1. RhTe [P63/mmc]: DFT-PBEsol D_calc 9.828 g/cc, mean NN distance 2.704 angstrom, lattice constant a 4.006 angstrom, unit-cell edge length c 5.606 angstrom, Te-site bond length averaged over the 6 nearest neighbours 2.704 angstrom [experiment: a = 3.99, c = 5.66 Å (NiAs type, X-ray diffraction)]
2. CoPtGeSi [#31]: DFT-PBEsol D_calc 10.65 g/cc, mean NN distance 2.344 angstrom, lattice constant a 3.487 angstrom, b-axis lattice constant 5.312 angstrom, unit-cell edge length c 5.973 angstrom, Pt-site bond length averaged over the 10 nearest neighbours 2.608 angstrom